First-principles data

NaSbV4O12 [P-1, no. 2] by vdW-DF-cx (remark: doubtful) => hole effective mass (harmonic mean over directions) 4.342 m_e
Mg4Se2I3Br [Cm, no. 8] by PBEsol+D3 => hole effective mass (harmonic mean over directions) 0.525 m_e
Nb2MoO8 [Cmm2, no. 35] by v2-sregTM => hole effective mass (harmonic mean over directions) 2.291 m_e, median photon energy hν for optical transitions 5.213 eV
Ba4SnGe3O12 [P1, no. 1], ε_biax = -2% in the (001) plane by r2SCAN meta-GGA (remark: doubtful) => hole effective mass (harmonic mean over directions) 3.021 m_e
LiNbIrTl [F-43m, no. 216] by MVS => hole effective mass (harmonic mean over directions) 0.277 m_e
W2MoSe6 [P-6m2], at 2 GPa by rev-vdW-DF2 => hole effective mass (harmonic mean over directions) 0.924 m_e
LiScZr2O6 [R3, no. 146] by vdW-DF (remark: doubtful) => hole effective mass (harmonic mean over directions) 2.923 m_e
In3AsS3 [Cm] by v2-sregTM (remark: doubtful) => hole effective mass (harmonic mean over directions) 0.719 m_e
BaCu2GeS4 [I-42m] by GGA-PBEsol => hole effective mass (harmonic mean over directions) 0.818 m_e, median photon energy hν for optical transitions 4.470 eV
LiAlC [P6_3/mmc, no. 194] by GGA-PBEsol (remark: doubtful) => hole effective mass (harmonic mean over directions) 0.651 m_e
K2ZrF6 [P-62m] by PBEsol+U (remark: doubtful) => hole effective mass (harmonic mean over directions) 7.599 m_e
NaBiTi2O6 (bismuth sodium titanate) [R3, no. 146], +2.4% (0001) biaxial strain, out-of-plane dimension fixed by mBJ => hole effective mass (harmonic mean over directions) 3.474 m_e